Calculated properties

Within DFT-PBE, CrCs₂MnO₄ in No. 20 is found to have a splitting of the conduction edge between the spins of 0.74 eV.
KMn₃O₄ in No. 82 was studied in r2SCAN+U, where its energy of formation equals -1.83 eV per atom.
Within r2SCAN+rVV10, Cl₅CsW in No. 12 is found to have a net moment of 0.00 μB per atom.
Cr₃O₈ in No. 2 was studied in PBE+U (remark: the magnetic order is undecided), where its largest atomic moment equals 1.68 μB, its magnetisation equals 0.00 T and its lead of parallel spins over the best other order equals 0.0 meV per magnetic atom.
Within r2SCAN+U+rVV10, Cl₆MoTi in No. 149 is found to have a volume of 24.2 Å³ per atom.
Within r2SCAN+rVV10, LiAgO2 in C2/m is found to have a bulk modulus of 87 GPa.
NaEuTi2O6 in P1 was studied in the free ion's multiplets, where its free f ion's effective moment at 300 K equals 3.1 μB.
HgLi₂MgSb₂ in No. 115 was studied in hybrid DFT (HSE06), where its calculated band gap equals 0.76 eV.
Br₂HfO in No. 194 was studied in r2SCAN+rVV10, where its energy of formation equals -2.29 eV per atom.
BiPbTi₆ in No. 200 was studied in DFT (r2SCAN), where its largest atomic moment equals 0.70 μB, its magnetisation equals 0.46 T, its size of the spin polarisation at Fermi level equals 35 % and its lead of parallel spins over the best other order equals 14 meV per magnetic atom.
FeOsCl8 in P2 was studied in r2SCAN+U+rVV10, where its net moment equals 0.00 μB per atom.
Within DFT (r2SCAN), Al₂CeRu₃ in No. 164 is found to have an energy of formation of -0.56 eV per atom.
Within r2SCAN+U, B₂MnNiO₆ in No. 148 is found to have a volume of 8.6 Å³ per atom.
Li2BeF4 in R-3 was studied in hybrid DFT (HSE06), where its calculated least direct gap equals 9.99 eV, its density equals 2.16 g/cm³ and its energy above competing phases equals -23 meV/atom.
rubidium indium molybdate in No. 164 was studied in DFT (r2SCAN), where its density equals 3.83 g/cm³, its energy above competing phases equals 7 meV/atom and its cohesive energy equals 5.23 eV/atom.
Experimentally, CoPS (pyrite-type derivative, tetragonal) has a density of 5.08 g/cm³ (298 K, X-ray density). CoPS in P213 was studied in DFT (r2SCAN), where its density equals 5.13 g/cm³, its energy above competing phases equals 16 meV/atom and its cohesive energy equals 4.28 eV/atom.
MgMoAl4 in F-43m was studied in DFT (r2SCAN), where its shear modulus equals 94 GPa and its Young's modulus equals 222 GPa.
RaPtBi in P-6m2 was studied in r2SCAN+rVV10, where its density equals 10.75 g/cm³, its energy above competing phases equals -3 meV/atom, its cohesive energy equals 4.22 eV/atom and its states at Fermi level equals 0.78 per eV per atom.
AlCoFeTa in No. 216 was studied in DFT (r2SCAN), where its volume equals 13.0 Å³ per atom.
Within r2SCAN+U, Fe2OF4 in I222 is found to have a density of 2.74 g/cm³.
Within DFT (r2SCAN), CdH₆LuRu in No. 216 is found to have a volume of 9.0 Å³ per atom.
CuKSe₃Th in No. 63 was studied in DFT (r2SCAN), where its density equals 5.67 g/cm³, its energy above competing phases equals -57 meV/atom and its cohesive energy equals 4.59 eV/atom.
Within r2SCAN+rVV10, CoNi₃O₈Tl in No. 166 is found to have a volume of 13.6 Å³ per atom.
As measured, B3O3F3 (phase not stated) has a formation enthalpy of -2454 kJ/mol (298.15 K, solution calorimetry). boron oxyfluoride in No. 26 was studied in r2SCAN+D4, where its energy of formation equals -2.72 eV per atom.
Th(PO4)Cl in P21/c was studied in r2SCAN+rVV10, where its density equals 5.59 g/cm³ and its cohesive energy equals 6.37 eV/atom.
Within r2SCAN+rVV10, Ca4ZrO6 in C2/m is found to have a net moment of 0.00 μB per atom.
Within DFT (r2SCAN), Ba₂CoO₆Os in No. 12 is found to have an energy of formation of -2.10 eV per atom.
In the lab, MnO (Fm-3m) shows a Néel temperature of 122 K (susceptibility maximum). Within PBE+U linear response, Monte Carlo, MnO in Pbca (transition: Néel) is found to have a Néel temperature by linear response of 298 K.
AgCd₂S₄Tl in No. 82 was studied in r2SCAN with spin-orbit coupling, where its overall share of the conduction edge's spins on one axis in r2SCAN equals 50 % and its valley splitting of the valence edge in r2SCAN equals 0.000 meV.
Within hybrid DFT (HSE06), LaNaO₆Tc₂ in No. 155 is found to have a net moment of 0.00 μB per atom.
Within DFT (r2SCAN), CoFe₃P₈ in No. 10 is found to have a density of 5.19 g/cm³, an energy above competing phases of 19 meV/atom, a cohesive energy of 4.26 eV/atom and a states at Fermi level of 0.19 per eV per atom.
Within DFT (r2SCAN), MnN₂V in No. 123 is found to have a calculated band gap of 0.00 eV.